Compound  Symmetry  Method  V/N [Å³ per atom]
AcO$_{4}$Ta  I4$_{1}$/a  DFT (r2SCAN)  15.3
Cr$_{2}$O$_{6}$Os  P4$_{2}$/mnm  r2SCAN+U  10.1
BiFe$_{2}$KO$_{5}$  Cmc2$_{1}$  r2SCAN+rVV10  14.5
As$_{2}$GePa$_{2}$  P4/nmm  DFT (r2SCAN)  22.8